DFT results

Mo3S5Se (Cm)
functional: PET-OMAD-S+D3(BJ) (machine-learned potential)
bulk elastic modulus: 78 GPa

Ni2CuSn (Ama2)
functional: r²SCAN
mean density of states in a window of roughly ±0.2 eV centred on EF: 0.553 states/eV per atom

SiSn (Pmma), S_{Sn} center, on 1 of 16 sublattice sites
functional: PW91
remark: doubtful: it includes the strain energy of another functional's geometry
substitution energy: -0.83 eV

Fe2SeTe(11-20) surface (P-6m2), 7.8 Å thick film
functional: GGA-PBEsol
mean density of states in a window of roughly ±0.2 eV centred on EF: 1.135 states/eV per atom
spin polarization P close to the Fermi level: -31.70 %
highest spin magnetic moment among all atomic sites: 1.577 μB

In3GaAlP4As (Cm)
functional: r²SCAN
average bond length from Ga to its 4 closest atoms: 2.395 Å
average bond length from In to its 4 closest atoms: 2.563 Å

SrCaGe (Pnma), (001) surface, 9.2 Å film
functional: PBEsol+D3(BJ)
electron affinity χ: 1.28 eV

kotulskite (PdTe) (P63/mmc), (11-20) surface, 4.2 Å film
functional: DFT-LDA
remark: doubtful: it includes the strain energy of another functional's geometry
γ_surf: 0.70 J/m2

PbSnSeS (C2)
functional: PET-OMAD-S (machine-learned potential)
remark: doubtful: the cell and its end members may not have kept one structure
enthalpy of mixing ΔH_mix from the Pmm2 end members PbSnS2 and PbSnSe2: 4.044 meV atom⁻¹